Simulation summary

We ran r2SCAN+D3(BJ) on AgGaP2Se6 in P-31c, trigonal (under biaxial strain of +1% in the (0001) plane) (remark: doubtful) and found that its hole mass (harmonic mean over directions) is 0.956 m_e. When HfO7SnSr3 in I4mm, tetragonal is calculated with MS-PBEl, the hole mass (harmonic mean over directions) is 1.388 m_e. When Ag2SrTe2 in P-3m1, trigonal is calculated with r2SCAN+D3(BJ), the hole mass (harmonic mean over directions) is 0.263 m_e. We ran rMS-RPBEl on PbGe2Se2Te in P3m1 (remark: doubtful) and found that its hole mass (harmonic mean over directions) is 0.142 m_e. We ran DFT (LDA) on elemental nitrogen in P63/mmc, hexagonal (0.5 GPa) (remark: doubtful) and found that its hole mass (harmonic mean over directions) is 2.439 m_e. We ran r2SCAN+rVV10 on S6SnTiZr in R3, rhombohedral and found that its hole mass (harmonic mean over directions) is 0.766 m_e. We ran DFT (PBEsol) on HgMgSe2 in Cmc21, orthorhombic (using the CdMgSe2 cell parameters) (remark: doubtful) and found that its hole mass (harmonic mean over directions) is 0.528 m_e. We ran DFT (r2SCAN) on Li3Hg2In3Se8 in P-4 and found that its hole mass (harmonic mean over directions) is 0.415 m_e. We ran DFT (PBEsol) on tricalcium divanadate in C2/m, monoclinic ([010] axis strained by -2.25%, remaining dimensions unchanged) and found that its hole mass (harmonic mean over directions) is 2.290 m_e, its energy relative to the unstrained cell is 3.248 meV/atom and its uniaxial stress, positive in tension is -3.511 GPa. When C16H4F10N4 in P-1, triclinic (4 GPa) is calculated with r2SCAN+D3(BJ), the hole mass (harmonic mean over directions) is 2.059 m_e. When CdMg7S6Se2 in P3m1 (+3% biaxial strain in the (0001) plane, other dimensions held) is calculated with MS0, the hole mass (harmonic mean over directions) is 0.742 m_e. We ran DFT (r2SCAN) on vacancy-ordered double perovskite Cs2TeBr6 in Fm-3m (+0.75% uniaxial strain along [001]) (remark: doubtful) and found that its hole mass (harmonic mean over directions) is 1.671 m_e.